{"formula": "gas-phase COS fragmenting into CS and atomic oxygen", "xc": "ωB97M-V//ωB97X-D3(BJ)", "remark": "not checked against measurements", "bond dissociation energy D_0 [eV]": 6.98}
{"formula": "the gas-phase dissociation PtI → Pt + I", "xc": "PBE0-D3(BJ)//ωB97X-D3(BJ)", "remark": "not checked against measurements; includes a large, rough spin-orbit shift; a ground state's spin is unsure", "bond dissociation energy D_0 [eV]": 2.58}
{"formula": "gas-phase dissociation HfCp(NMe2)2 → Hf(NMe2)2 + Cp", "xc": "r2SCAN-D4//ωB97X-D3(BJ)", "remark": "not checked against measurements", "bond dissociation energy D_0 [eV]": 4.39}
{"formula": "the gas-phase dissociation MeOCH2CH2OMe → CH3OCH2CH2O + CH3", "case": "parent molecule: 1,2-dimethoxyethane", "xc": "CCSD(T)//ωB97X-D3(BJ)", "remark": "not checked against measurements", "bond dissociation energy D_0 [eV]": 3.52}
{"formula": "reaction C₆F₁₂O(g) → (CF₃)₂CFCO(g) + C₂F₅(g)", "case": "parent molecule: perfluoro(2-methyl-3-pentanone)", "xc": "PBE0-D3(BJ)//ωB97X-D3(BJ)", "remark": "not checked against measurements", "bond dissociation energy D_0 [eV]": 3.08}
{"formula": "the gas-phase dissociation Rh(EtCp)(CO) → Rh(CO) + EtCp", "xc": "r2SCAN-D4//ωB97X-D3(BJ)", "remark": "not checked against measurements; a ground state's spin is unsure", "bond dissociation energy D_0 [eV]": 3.06}
{"formula": "the gas-phase dissociation GaMe2F → GaMeF + CH3", "xc": "r2SCAN-D4//ωB97X-D3(BJ)", "remark": "not checked against measurements", "bond dissociation energy D_0 [eV]": 2.95}
{"formula": "gas-phase dissociation Ga(NEt2) → Ga + NEt2", "xc": "CCSD(T)//ωB97X-D3(BJ)", "remark": "not checked against measurements", "bond dissociation energy D_0 [eV]": 3.17}
{"formula": "gas-phase dissociation In(OEt) → In + OEt", "xc": "B2GP-PLYP-D3(BJ)//ωB97X-D3(BJ)", "remark": "not checked against measurements; a structure keeps a stray imaginary mode", "bond dissociation energy D_0 [eV]": 3.48}
{"formula": "reaction RhCl(NH₂)(g) → RhCl(g) + NH₂(g)", "xc": "B2GP-PLYP-D3(BJ)//ωB97X-D3(BJ)", "remark": "not checked against measurements; a ground state's spin is unsure", "bond dissociation energy D_0 [eV]": 2.45}
{"formula": "gas-phase TiF(NH₂) fragmenting into Ti(NH₂) and atomic fluorine", "xc": "ωB97M-V//ωB97X-D3(BJ)", "remark": "not checked against measurements", "bond dissociation energy D_0 [eV]": 6.47}
{"formula": "reaction InH₂(NiPr₂)(g) → InH₂(g) + NiPr₂(g)", "xc": "B2GP-PLYP-D3(BJ)//ωB97X-D3(BJ)", "remark": "not checked against measurements", "bond dissociation energy D_0 [eV]": 2.77}
{"formula": "gas-phase dissociation MoMeCl → MoMe + Cl", "xc": "B2GP-PLYP-D3(BJ)//ωB97X-D3(BJ)", "remark": "not checked against measurements", "bond dissociation energy D_0 [eV]": 4.06}
{"formula": "gas-phase dissociation EtCHO → CH3CHCHO + H", "case": "parent molecule: propanal", "xc": "r2SCAN-D4//ωB97X-D3(BJ)", "remark": "not checked against measurements", "bond dissociation energy D_0 [eV]": 3.53}
{"formula": "gas-phase dissociation AlMe2(OSiH3) → AlMe2 + SiH3O", "xc": "r2SCAN-D4//ωB97X-D3(BJ)", "remark": "not checked against measurements", "bond dissociation energy D_0 [eV]": 5.64}
{"formula": "gas-phase GaI₃ fragmenting into GaI₂ and atomic iodine", "xc": "r2SCAN-D4//ωB97X-D3(BJ)", "remark": "not checked against measurements", "bond dissociation energy D_0 [eV]": 2.73}